Simulation summary

PET-OMat-S (machine-learned potential) run on cubic Li-Ta-Ir-In compound LiTaIrIn [F-43m, No. 216] finished: softest optical mode frequency at q = 0 (negative if unstable) = 143.8 cm^-1